Simulation summary

crystal  case  theory  remark  result
zircon (ZrSiO4)  Co in an interstitial position (Co_i), dopant-favourable growth limit, μ_Co − μ_Co(elemental) = 0 eV  r²SCAN with HSE06 band edges  a lower state may be missing; not converged with the cell's size; an unsure finite-size correction; not checked against measurements  defect formation energy of the +4 charge state for EF at the valence band edge -5.03 eV
near-surface diffusion of atomic H into the Ru(10-10) slab  initial state: most stable subsurface site down to 2.15 Å, final state: most stable site 2.15–4.3 Å deep, moving atom: the most weakly adsorbed of 10 H per cell (14.4 nm⁻²), others remain adsorbed  BEEF-vdW on rescaled rev-vdW-DF2 geometries  not checked against measurements  energy barrier for the entire pathway, neglecting zero-point vibrational energy 0.67 eV